| Crystal | Symmetry | Case | Functional | Remark | Result |
|---|---|---|---|---|---|
| C96H54 model of a-C:H at 36 at% H | - | one NH3 molecule | r2SCAN+rVV10 | not checked against measurements; the glass is a bond-switching model; for the intact gas, which may also react with the glass | energy barrier for permeation from the gas phase to the highest saddle point on the most favourable path through the glass, median across 5 simulation cells 1.53 eV; activation energy for permeation with ZPE correction (peak of the most favourable route through the glass, measured from the free gas, median across 5 cells) 1.65 eV; median diffusion activation energy E_D (5 cells, maximum along the most favourable pathway through the glass, measured from the most stable site) 1.88 eV; diffusion barrier including zero-point energy, from the lowest-energy site to the top of the easiest path through the glass (median over 5 cells) 1.93 eV |
| gas-phase DI process e⁻ + MoBr2(CO)2 → 2e⁻ + MoBr2(CO)⁺ + CO | - | - | r2SCAN-D4//ωB97X-D3(BJ) | not checked against measurements | thermodynamic threshold energy at 0 K 10.13 eV |
| bare β-Si3N4(0001) | - | C atom (in C4H11NSi; bonded to 3 H and Si) of reacted SiMe3(NMe2) (split into C4H11NSi (on N and Si), H (on N) and CH3 (on Si)), coverage 0.67 per nm² | PBEsol ΔSCF on r2SCAN+rVV10 geometries | not checked against measurements; the surface is metastable, as it has a lower form; other products may be lower | C 1s BE shift referenced to C attached to 3 H and one Si in TMSDMA vapor 0.62 eV |
| vanadium on W's site in free-standing monolayer WS2 (2H) under 2% biaxial compression | - | - | r2SCAN+rVV10 | - | charge state with the lowest formation energy at midgap E_F -1 e |
| Ru2Si | Pnma, orthorhombic | - | rev-vdW-DF2 | - | mean atomic volume 13.1 Å³ per atom |
| perovskite SrTiO3/CaHfO3 (001) superlattice | - | 1 and 1 cation planes in turn, stress-free, space group Pc, pseudocubic axes a ≤ b, single domain at 0 K and fixed strain | DFT-LDA | the same calculation in r2SCAN+rVV10 missed its lab check; the cell is polar, so this may be a frozen ferroelectric's response; omits the quantum motion that keeps real SrTiO3 non-polar | out-of-plane ε_r between E = ±1 MV/cm 63.8; polarization induced by 1 MV/cm (normal to the layers, in the stiffer sense) 5.15 μC/cm²; energy density stored at 1 MV/cm (normal to the layers, in the stiffer sense) 2.52 J/cm³; polarization induced by 1 MV/cm (normal to the layers, in the softer sense) 5.97 μC/cm²; energy density stored at 1 MV/cm (normal to the layers, in the softer sense) 3.07 J/cm³ |
| transition state of the gas-phase protolysis Rh(C2H4)2Cp + HCOOH → Rh(C2H4)2(HCOO) + CpH | - | on the singlet potential energy surface | ωB97X-D3(BJ) | - | length of the breaking Rh–C bond 2.30 Å; Mayer bond order of the breaking Rh–C bond 0.76; length of the breaking H–O bond 1.24 Å; Mayer bond order of the breaking H–O bond 0.44; forming Rh–O bond length 2.12 Å; Mayer bond order between the bond-forming Rh and O atoms 0.34 |
| vacuum-separated ZrO2 (001) slab containing 6 cation planes and constructed from the tetragonal structure (space group P42/nmc) | - | 1 adsorbed H2O per face per 26 Å² surface unit cell, indices based on a 3.6 × 3.6 × 5.2 Å unit cell | r2SCAN on r2SCAN+rVV10 geometries | not checked against measurements; the film left that phase as it relaxed, and what it became depends on the search; sensitive to the arrangement of H | magnitude of the vacuum-level step across the film 0.00 eV |
| gas-phase reaction ZrCl3(NEtMe) → ZrCl3(NHMe) + C2H4 | - | - | transition-state theory on ωB97M-V//PBE0-D3(BJ) | not checked against measurements | log10 k_uni (s⁻¹) in the high-pressure limit at 200 °C -21.2; log10 k_uni (s⁻¹) in the high-pressure limit at 300 °C -15.1; log10 k_uni (s⁻¹) in the high-pressure limit at 400 °C -10.8 |
| bare W(110) | - | reaction Hf(NO3)4 → HfN4O12* (with its ring open) at a full inhibitor layer of butanethiol (bound by BuSH → C4H9* + S* + ½ H2; 2.7 per nm²), 1.48 nm² cell, gas at 10 Pa | transition-state theory on optB88-vdW//r2SCAN+rVV10 | not checked against measurements; an upper limit; with estimated vibrations | log10 of the reactive sticking probability at 250 °C 0.0 |
| the gas-phase oxidative addition RhCl(CO)2 + CH3CH2I → Rh(C2H5)ClI(CO)2 | - | - | r2SCAN-D4//ωB97X-D3(BJ) | the same calculation in ωB97M-V missed its lab check on activation energies; backside and radical paths weren't searched | ΔH‡ (298 K, singlet path, vs. separated reactants) -11.4 kJ/mol |
| outward transport of fluorine atoms at the Mo3Si (110) facet terminated by silicon | - | F areal density 1.5 nm⁻², from the energetically preferred site 2.15–4.3 Å below the surface to that in the top 2.15 Å | rev-vdW-DF2 | not checked against measurements | overall activation energy (no ZPE) 0.48 eV; ZPE-corrected barrier minus uncorrected barrier -0.02 eV; attempt frequency at 300 °C 6.2e+12 s⁻¹ |
| the aqueous cleavage of the In-As bond of In(OH)2(H2O)-AsH2 (a cluster model of InAs) by water (helped by NH3) | - | 3 further explicit waters, etchant at 1 mol/L, a path on which the metal first binds the new group | ωB97M-V/C-PCM//B3LYP-D4 | this method missed its lab check; includes the metal's uptake of water; the metal may hold too few waters | ΔG_RC relative to isolated reactants (T = 25 °C) -23.8 kJ/mol; activation free energy from the separated reactants to the first transition state (In–N bond formation) at 25 °C -7.2 kJ/mol; relative free energy ΔG of IM1 at 25 °C (bond still intact, new ligand other than water at the metal centre, separated reactants taken as zero) -33.3 kJ/mol; G(TS2, 3 H transfers) − G(separated reactants) at 25 °C 90.8 kJ/mol; ΔG(IM2) relative to isolated reactants (bond unbroken, new metal-bound group other than H₂O, T = 25 °C) 22.6 kJ/mol; ΔG(TS3, In–N cleavage) vs. separated reactants at 25 °C 64.5 kJ/mol |
| a (110) superlattice of rutile TiO2 and HfO2 | - | 2 and 2 cation planes in turn, stress-free, space group P-1, the ideal rutile cell's axes a ≤ b, single domain at 0 K and fixed strain | r2SCAN+rVV10 with PBEsol's Born charges and ε∞ | this method missed its lab check; undoped rutile TiO2 comes out much too soft | out-of-plane ε_r between E = ±1 MV/cm 40.4; induced polarization perpendicular to the layers at E = 1 MV/cm 3.48 μC/cm²; stored energy density U at 1 MV/cm along the stacking direction 1.73 J/cm³ |
| amorphous InGaZnO_x (In/Ga/Zn molar ratio 4/2/3) | - | O atom (bonded to 1 In and 2 Ga; to 2 In and 2 Ga without the defect; 3.33 Å from the defect) at an O vacancy (charge +2; the missing O was bonded to 2 In and 1 Ga; nearest metals In at 2.3 Å, In at 2.3 Å, Ga at 2.4 Å, Zn at 2.6 Å and Zn at 3.4 Å) | HSE06 on r2SCAN geometries | such values missed their lab check; a learned potential made the glass | NQCC C_Q for ¹⁷O 6.13 MHz |
| fluorinated (111) surface of cubic bixbyite Y2O3 with 3.1 bridging F atoms per nm² | - | surface Y atom (bonded to 5 O and F; 1.2 Å below the surface's top heavy atom; one of 7 alike) | HSE06 ΔSCF on r2SCAN+rVV10 geometries | its lab check passed, but had no case like this; less sure for a transition metal in a compound | yttrium 3d5/2 core-electron binding energy shift (ΔCEBE) from the same level in the substrate 0.47 eV |
| gaseous ZnCl2 | - | name: zinc dichloride | ωB97X-D3(BJ) | - | zero-point vibrational energy (ZPVE) 0.068 eV |
| gas-phase dissociative ionization e⁻ + SiCl(OEt) → Si(OEt) + Cl⁺ + 2 e⁻ | - | - | CCSD(T)//ωB97X-D3(BJ) | not checked against measurements | thermodynamic threshold energy at 0 K 17.52 eV |
| MnP-type NiSi(010) with 7 F/nm² at its interface with another MnP-type NiSi(010) | - | bottom-up layer sequence, 0° between close-packed rows | DFT (PBEsol) | the same calculation in r2SCAN missed its lab check; an idealized interface; a lower structure may exist | work of separation W_sep at the weakest plane 1.29 J/m^2 |
| gas-phase reaction ZnMe(O2CH) → ZnMe + O2CH | - | - | ωB97M(2)//PBE0-D3(BJ) | not checked against measurements | BDE_298 454.7 kJ/mol |
| [RhCl4(H2O)2]⁻(aq) | - | octahedrally coordinated, singlet spin state | B3LYP-D4/C-PCM with no outer waters | - | O–H bond length for the most positively charged H 0.973 Å; zero-point vibrational energy 144.7 kJ/mol; co-ordination number of the rhodium centre 6 |
| gas-phase reaction SiH3(iPr) → SiH3 + iPr | - | - | a collision-limit estimate on ωB97M-V//PBE0-D3(BJ) | not checked against measurements | log10 of the upper limit to the high-pressure-limit rate constant (s⁻¹) at 200 °C -18.7; log10 of the upper limit to the high-pressure-limit rate constant (s⁻¹) at 300 °C -12.1; log10 of the upper limit to the high-pressure-limit rate constant (s⁻¹) at 400 °C -7.5 |
| vapor-phase BH3 addition to MoO2I2 producing MoH(O)(BH2O)I2 | - | - | transition-state theory with Eckart tunneling on PW6B95-D3(BJ)//ωB97X-D3(BJ) | not checked against measurements; in ωB97M-V at 300 °C it's limited by collisions, so only an upper bound; one step's saddle wasn't found in DFT; overstated, as the saddle lies below the reactants; may be far slower at low pressure | log10 of the bimolecular rate constant in cm³/(molecule·s) at 100 °C (high-pressure limit) -9.2; log10 of the bimolecular rate constant in cm³/(molecule·s) at 200 °C (high-pressure limit) -9.2; log10 of the bimolecular rate constant in cm³/(molecule·s) at 300 °C (high-pressure limit) -9.1; log10 of the bimolecular rate constant in cm³/(molecule·s) at 400 °C (high-pressure limit) -9.1 |
| gas-phase dissociation RhCp(NMe3)⁻ → Rh(NMe3)⁻ + Cp | - | - | ωB97M-V//ωB97X-D3(BJ) | not checked against measurements; a ground state's spin is unsure; the ion is at best metastable; a dipole-bound anion wouldn't show in this basis | dissociation energy (T = 0 K) 3.30 eV |
| the gas-phase dissociation SeCl4 → SeCl3 + Cl | - | - | CCSD(T)//ωB97X-D3(BJ) | not checked against measurements | bond cleavage energy at 0 K 1.87 eV |
| Si(111), with one H on each top Si atom | - | etch step (*Si)3SiH + H2(g) → (*Si)2SiH2 + *SiH (H2 breaking the Si-Si back bond), 1.15 nm² cell | r2SCAN+rVV10 | not checked against measurements | pre-reaction adsorption energy, negative for a bound state -0.01 eV; reaction energy relative to the separated reactants 0.85 eV |
| benzotriazole adsorbed on Ru(0001), with a full layer of H in fcc hollows | - | molecular adsorbate, areal density 0.99 nm⁻² | r2SCAN+rVV10 | - | net Bader charge of the adsorbate 0.01 e; ΔWF on adsorption -0.22 eV |
| face-centred cubic Cu(111) / H / face-centred cubic Cu(111) stack with H at 12 × 10¹⁴ cm⁻² | - | stacking from bottom to top, close-packed rows parallel, leads aligned | r2SCAN + Landauer transport | this method missed its lab check on sharp joins of pure metals; an idealized interface | Sharvin-corrected specific resistance 0.268 fΩ m²; average reflection probability R 23.0 %; Landauer conductance per unit cross-sectional area 0.8588 ×10¹⁵ S/m² |
| 4H-silicon carbide | P6_3mc, hexagonal | pair made of boron incorporated on the carbon sublattice and fluorine incorporated on the carbon sublattice, 4H polytype, charge 0, on the C site with 4 Si at 1.89 Å, atom: F with 2 Si at 1.78 to 1.79 Å, part of the defect | r2SCAN ΔSCF | such values missed their lab check, which had only other elements | F 1s core-level shift with respect to F_C in the +1 charge state -0.34 eV; initial-state contribution to the F 1s core-level shift relative to substitutional F on the C site in charge state +1 -0.39 eV; final-state component of the F 1s CLS (vs. F_C with q = +1) 0.05 eV |
| gas-phase dissociation SiMe3(OCH2CF3)⁺ → SiMe2(OCH2CF3) + CH3⁺ | - | - | ωB97M-V//ωB97X-D3(BJ) | not checked against measurements | dissociation energy (T = 0 K) 4.41 eV |
| bare RuAl(110) | - | surface Ru atom (bonded to 6 Al and 4 Ru, and to 2 Cl of the adsorbate; 0.2 Å above the adsorbate-free surface's top heavy atom) beside reacted SiCl4 (split into Cl2Si (on Ru) and 2 × Cl (on Al and Ru)), coverage 1.00 per nm² | RPBE ΔSCF on r2SCAN+rVV10 geometries | its lab check passed, but had no case like this; its calibration, in a metal, may not carry over; other products may be lower | Ru 3d5/2 core-electron binding energy (CEBE) from E_F on a scale anchored to one measured line 278.89 eV |
| antipolar orthorhombic Pbca HfO2 with an indium cation fraction of 18.8% and a compensating oxygen-vacancy concentration of 4.69% of O sites | - | fully relaxed Hf26In6O61 supercell, one special quasi-random structure | DFT (r2SCAN) | not checked against measurements | min(a_pc, b_pc, c_pc) 5.057 Å; pseudocubic lattice parameter b_pc, with a_pc ≤ b_pc ≤ c_pc 5.087 Å; longest pseudocubic lattice parameter 5.222 Å |